Computed values

| crystal | functional | remark | result | lab value |
|---|---|---|---|---|
| R-3m NaLuS2(0001) on P63/mmc BN(0001) | r2SCAN+rVV10 with HSE06 band edges | - | valence band offset E<sub>v</sub>(NaLuS<sub>2</sub>) − E<sub>v</sub>(BN) 3.21 eV; conduction band offset E<sub>c</sub>(NaLuS<sub>2</sub>) − E<sub>c</sub>(BN) 0.938 eV | - |
| Pbcm CaNb2O4(100) on I-4 Hg2GeSe4(001) | r2SCAN+rVV10 with HSE06 band edges | - | valence band offset E<sub>v</sub>(CaNb<sub>2</sub>O<sub>4</sub>) − E<sub>v</sub>(Hg<sub>2</sub>GeSe<sub>4</sub>) 1.35 eV; conduction band offset E<sub>c</sub>(CaNb<sub>2</sub>O<sub>4</sub>) − E<sub>c</sub>(Hg<sub>2</sub>GeSe<sub>4</sub>) 2.32 eV | - |
| tetragonal bismuth oxychloride (001) on a cubic gallium arsenide (100) substrate, lattice match 2 | r2SCAN+rVV10 with HSE06 band edges | - | valence band offset E<sub>v</sub>(BiOCl) − E<sub>v</sub>(GaAs) -3.42 eV; conduction band offset E<sub>c</sub>(BiOCl) − E<sub>c</sub>(GaAs) -1.36 eV | - |
| cubic titanium cobalt antimonide (100) on a tetragonal PZT 50/50 (110) [perovskite (100)] substrate | r2SCAN+rVV10 with HSE06 band edges | - | valence band offset E<sub>v</sub>(TiCoSb) − E<sub>v</sub>(Pb<sub>2</sub>ZrTiO<sub>6</sub>) 2.18 eV | - |
| rhombohedral boron(10-11) on a hexagonal tungsten diselenide (0001) substrate | r2SCAN+rVV10 with HSE06 band edges | - | valence band offset E<sub>v</sub>(B) − E<sub>v</sub>(WSe<sub>2</sub>) 0.0479 eV; conduction band offset E<sub>c</sub>(B) − E<sub>c</sub>(WSe<sub>2</sub>) 0.685 eV | - |
| cubic strontium titanate (100) on a tetragonal strontium molybdate (001) substrate | r2SCAN+rVV10 with HSE06 band edges | - | valence band offset E<sub>v</sub>(SrTiO<sub>3</sub>) − E<sub>v</sub>(SrMoO<sub>4</sub>) 2.01 eV; conduction band offset E<sub>c</sub>(SrTiO<sub>3</sub>) − E<sub>c</sub>(SrMoO<sub>4</sub>) 0.165 eV | - |
| skutterudite iridium triarsenide (110) on a cubic copper(I) iodide (110) substrate | r2SCAN+rVV10 with HSE06 band edges | - | valence band offset E<sub>v</sub>(IrAs<sub>3</sub>) − E<sub>v</sub>(CuI) 0.962 eV; conduction band offset E<sub>c</sub>(IrAs<sub>3</sub>) − E<sub>c</sub>(CuI) -0.865 eV | - |
| P-4m2 CdZnTe2(100) [zincblende (110)] on Fm-3m CsH(100), fit 4 | r2SCAN+rVV10 with HSE06 band edges | - | valence band offset E<sub>v</sub>(CdZnTe<sub>2</sub>) − E<sub>v</sub>(CsH) -0.292 eV; conduction band offset E<sub>c</sub>(CdZnTe<sub>2</sub>) − E<sub>c</sub>(CsH) -1.98 eV | - |
| cubic indium phosphide (110) on a cubic germanium(110) substrate | r2SCAN+rVV10 with HSE06 band edges | - | valence band offset E<sub>v</sub>(InP) − E<sub>v</sub>(Ge) -0.915 eV; conduction band offset E<sub>c</sub>(InP) − E<sub>c</sub>(Ge) -0.204 eV | the interface of Ge with InP: valence band offset = 0.64 eV (in size, (110) face, amorphous Ge overlayer, photoemission), conduction band offset = 0.04 eV (in size, (110) face, amorphous Ge overlayer, photoemission) |
| tetragonal tin dioxide (110) on a tetragonal tellurium dioxide (101) substrate | r2SCAN+rVV10 with HSE06 band edges | - | valence band offset E<sub>v</sub>(SnO<sub>2</sub>) − E<sub>v</sub>(TeO<sub>2</sub>) -1.10 eV; conduction band offset E<sub>c</sub>(SnO<sub>2</sub>) − E<sub>c</sub>(TeO<sub>2</sub>) -2.37 eV | - |
| orthorhombic indium(I) iodide (010) on a cubic barium oxide (100) substrate | r2SCAN+rVV10 with HSE06 band edges | - | valence band offset E<sub>v</sub>(InI) − E<sub>v</sub>(BaO) 0.804 eV; conduction band offset E<sub>c</sub>(InI) − E<sub>c</sub>(BaO) -1.01 eV | - |
| cubic ScAuSn(110) on a cubic silicon(110) substrate | r2SCAN+rVV10 with HSE06 band edges | - | valence band offset E<sub>v</sub>(ScAuSn) − E<sub>v</sub>(Si) 0.468 eV; conduction band offset E<sub>c</sub>(ScAuSn) − E<sub>c</sub>(Si) -0.493 eV | - |
| monoclinic indium tantalate (010) on a trigonal thulium oxysulfide (01-11) substrate | r2SCAN+rVV10 with HSE06 band edges | 4f levels left out | valence band offset E<sub>v</sub>(InTaO<sub>4</sub>) − E<sub>v</sub>(Tm<sub>2</sub>O<sub>2</sub>S) -2.12 eV; conduction band offset E<sub>c</sub>(InTaO<sub>4</sub>) − E<sub>c</sub>(Tm<sub>2</sub>O<sub>2</sub>S) -0.892 eV | - |
| trigonal hafnium diselenide (0001) on a rhombohedral GST124(0001) substrate | r2SCAN+rVV10 with HSE06 band edges | - | valence band offset E<sub>v</sub>(HfSe<sub>2</sub>) − E<sub>v</sub>(GeSb<sub>2</sub>Te<sub>4</sub>) -0.752 eV; conduction band offset E<sub>c</sub>(HfSe<sub>2</sub>) − E<sub>c</sub>(GeSb<sub>2</sub>Te<sub>4</sub>) 0.0198 eV | - |
| hexagonal molybdenum disulfide (0001) on a triclinic calcium pyrovanadate (001) substrate | r2SCAN+rVV10 with HSE06 band edges | - | valence band offset E<sub>v</sub>(MoS<sub>2</sub>) − E<sub>v</sub>(Ca<sub>2</sub>V<sub>2</sub>O<sub>7</sub>) 1.89 eV; conduction band offset E<sub>c</sub>(MoS<sub>2</sub>) − E<sub>c</sub>(Ca<sub>2</sub>V<sub>2</sub>O<sub>7</sub>) -1.18 eV | - |
| tetragonal zinc tin phosphide (110) on a cubic silicon(110) substrate | r2SCAN+rVV10 with HSE06 band edges | - | valence band offset E<sub>v</sub>(ZnSnP<sub>2</sub>) − E<sub>v</sub>(Si) -0.203 eV; conduction band offset E<sub>c</sub>(ZnSnP<sub>2</sub>) − E<sub>c</sub>(Si) 0.398 eV | - |
| cubic tin telluride (110) on a cubic zinc sulfide (110) substrate | r2SCAN+rVV10 with HSE06 band edges | - | valence band offset E<sub>v</sub>(SnTe) − E<sub>v</sub>(ZnS) 2.03 eV; conduction band offset E<sub>c</sub>(SnTe) − E<sub>c</sub>(ZnS) -1.12 eV | - |
| P21/m ZrSe3(001) on P63/mmc CuAlO2(10-10) | r2SCAN+rVV10 with HSE06 band edges | - | valence band offset E<sub>v</sub>(ZrSe<sub>3</sub>) − E<sub>v</sub>(CuAlO<sub>2</sub>) 0.209 eV; conduction band offset E<sub>c</sub>(ZrSe<sub>3</sub>) − E<sub>c</sub>(CuAlO<sub>2</sub>) -2.35 eV | - |
| tetragonal palladium sulfide (101) on a cubic K<sub>2</sub>Pt(110) substrate | r2SCAN+rVV10 with HSE06 band edges | - | valence band offset E<sub>v</sub>(PdS) − E<sub>v</sub>(K<sub>2</sub>Pt) 0.119 eV; conduction band offset E<sub>c</sub>(PdS) − E<sub>c</sub>(K<sub>2</sub>Pt) -0.824 eV | - |
| orthorhombic AgCu<sub>2</sub>PS<sub>4</sub>(110) on a trigonal lanthanum oxide (0001) substrate | r2SCAN+rVV10 with HSE06 band edges | - | valence band offset E<sub>v</sub>(AgCu<sub>2</sub>PS<sub>4</sub>) − E<sub>v</sub>(La<sub>2</sub>O<sub>3</sub>) 1.18 eV; conduction band offset E<sub>c</sub>(AgCu<sub>2</sub>PS<sub>4</sub>) − E<sub>c</sub>(La<sub>2</sub>O<sub>3</sub>) -1.60 eV | - |
| Fddd Ag2SeO4(111) on Pm-3m BaSnO3(100), fit 2 | r2SCAN+rVV10 with HSE06 band edges | - | valence band offset E<sub>v</sub>(Ag<sub>2</sub>SeO<sub>4</sub>) − E<sub>v</sub>(BaSnO<sub>3</sub>) 0.454 eV; conduction band offset E<sub>c</sub>(Ag<sub>2</sub>SeO<sub>4</sub>) − E<sub>c</sub>(BaSnO<sub>3</sub>) -0.0957 eV | - |
| cubic boron phosphide (111)B on a t-HfO<sub>2</sub>(101) substrate, lattice match 2 | r2SCAN+rVV10 with HSE06 band edges | - | valence band offset E<sub>v</sub>(BP) − E<sub>v</sub>(HfO<sub>2</sub>) 4.06 eV; conduction band offset E<sub>c</sub>(BP) − E<sub>c</sub>(HfO<sub>2</sub>) -0.293 eV | - |
| orthorhombic SrCaSn(100) on a trigonal silica(10-10) substrate | r2SCAN+rVV10 with HSE06 band edges | - | valence band offset E<sub>v</sub>(SrCaSn) − E<sub>v</sub>(SiO<sub>2</sub>) 5.25 eV; conduction band offset E<sub>c</sub>(SrCaSn) − E<sub>c</sub>(SiO<sub>2</sub>) -2.00 eV | - |
| Pbam Ca2SnO4(010) on R-3m NiBr2(0001) | r2SCAN+rVV10 with HSE06 band edges | - | valence band offset E<sub>v</sub>(Ca<sub>2</sub>SnO<sub>4</sub>) − E<sub>v</sub>(NiBr<sub>2</sub>) 0.792 eV; conduction band offset E<sub>c</sub>(Ca<sub>2</sub>SnO<sub>4</sub>) − E<sub>c</sub>(NiBr<sub>2</sub>) 1.99 eV | - |